Crystal, Space group, System, Theory, Surface energy [J/m²]
(0 4 1) orthorhombic CaNiGa2 surface, Cmcm, NM calculation, r²SCAN, 1.04
(1 0 3) monoclinic ordered Mg1.5Cd0.5Au3 surface, P2_1/m, -, r²SCAN, 0.88
La2SnSe5, Pbam, (041) surface, r²SCAN+rVV10, 0.71
(1 0 0) cubic Fe6NiGaN2 surface, Fm-3m, -, r²SCAN, 1.53
LaNi3Cu2, P6/mmm, "(21-31) surface, no spin", r²SCAN, 1.74
(1 0 1) orthorhombic La7BiTa8O8N16 surface, Fmm2, -, r²SCAN, 1.39
baryte (BaSO4), -, (1 1 0) facet, r²SCAN, 0.50
(0001) rhombohedral Y3MoO6 surface, R-3, -, r²SCAN, 1.36
(1 1 0) cubic ZrZn3 surface, Pm-3m, -, r²SCAN, 1.64
(1 0 0) orthorhombic MgCuZn surface, Imma, -, r²SCAN, 1.41
(0 0 1) monoclinic ScSnTe3 surface, P2_1/m, -, r²SCAN, 0.04
(1 1 1) spinel MnRh2O4 surface, -, -, r²SCAN+U+rVV10, 1.87